{"formula": "Pd₂Si", "sg": "P6̄2m", "case": "Ir impurity, Δμi ≤ 0 and vacancy E_f ≥ 0 as the only bounds on the rich limits, no limits from other compounds", "xc": "optB86b-vdW on r2SCAN geometries", "remark": "the same calculation in r2SCAN missed its lab check", "equilibrium activation energy Q for diffusion via Pd vacancies in the Pd-rich limit, measured from its lowest-energy site [eV]": 2.87, "activation energy for Pd-vacancy-mediated diffusion at equilibrium under Si-rich conditions, referenced to the most stable site [eV]": 1.86}